Simulation summary

crystal, space group, system, method, contrast of the reflectance between polarisations at 555 nm [points]
tetragonal Ba4SnSb, No. 141, -, r²SCAN+rVV10, 3
NaCl-type InAs, -, -, DFT-r2SCAN, 0
cubic GaTa4Te4Se4, No. 216, -, r²SCAN+rVV10, 0
monoclinic Sc4Se3S2, No. 12, "wavelength: 555, thickness: 200", DFT-PBEsol, 1
tetragonal Y4Bi3Te, No. 139, -, DFT-r2SCAN, 1